Simulation summary

Within r2SCAN+rVV10, CdBiFrCl6 (space group P312, no. 149) is found to have a Bi 6s PDOS per atom integrated over occupied states of 2.0, a mean energy of the filled bismuth 6s states measured from the valence band edge of -8.60 eV, a Bi 6p PDOS per atom integrated over occupied states of 1.8, a Cd 4d PDOS per atom integrated over occupied states of 10, a mean energy of the filled cadmium 4d states measured from the valence band edge of -6.63 eV and a Cl 3p PDOS per atom integrated over occupied states of 5.6.

Within DFT (r2SCAN), ordered Ba0.5Sr0.5AgZn (space group P-3m1, no. 164) is found to have a Ba 5p PDOS per atom integrated over occupied states of 6.0, an occupied Ba 5p band centre relative to EF of -14.12 eV, an Ag 4d PDOS per atom integrated over occupied states of 9.9, an occupied Ag 4d band centre relative to EF of -5.07 eV, a Zn 3d PDOS per atom integrated over occupied states of 10 and an occupied Zn 3d band centre relative to EF of -7.51 eV.

RuFeTiSi (space group F-43m, no. 216) was studied in DFT (r2SCAN), where its Ti 3d PDOS per atom integrated over occupied states equals 2.9, its mean energy of the filled titanium 3d states measured from the valence band edge equals -2.84 eV, its Fe 3d PDOS per atom integrated over occupied states equals 7.1, its mean energy of the filled iron 3d states measured from the valence band edge equals -1.83 eV, its Ru 4d PDOS per atom integrated over occupied states equals 7.5 and its mean energy of the filled ruthenium 4d states measured from the valence band edge equals -3.31 eV.

TiScGe4 (space group Amm2, no. 38) was studied in DFT (r2SCAN), where its Ge 4p PDOS per atom integrated over occupied states equals 2.8 and its occupied Ge 4p band centre relative to EF equals -3.54 eV.

InPd5Ni2La2 (space group P4/mbm, no. 127) was studied in DFT (r2SCAN), where its Pd 4d PDOS per atom integrated over occupied states equals 9.3, its occupied Pd 4d band centre relative to EF equals -3.06 eV, its In 5s PDOS per atom integrated over occupied states equals 1.2, its occupied In 5s band centre relative to EF equals -5.77 eV, its In 5p PDOS per atom integrated over occupied states equals 2.1 and its occupied In 5p band centre relative to EF equals -2.79 eV.

Within DFT (r2SCAN), La8Zn2Ga (space group C2/m) is found to have a Ga 4s PDOS per atom integrated over occupied states of 1.3, an occupied Ga 4s band centre relative to EF of -5.81 eV, a Ga 4p PDOS per atom integrated over occupied states of 2.1 and an occupied Ga 4p band centre relative to EF of -1.31 eV.

ZrZn2Ge (space group I4/mmm) was studied in DFT (r2SCAN), where its Ge 4p PDOS per atom integrated over occupied states equals 2.8 and its occupied Ge 4p band centre relative to EF equals -3.16 eV.

SnZn5Ir6 (space group Immm, no. 71) was studied in DFT (r2SCAN), where its Sn 5p PDOS per atom integrated over occupied states equals 2.9 and its occupied Sn 5p band centre relative to EF equals -4.94 eV.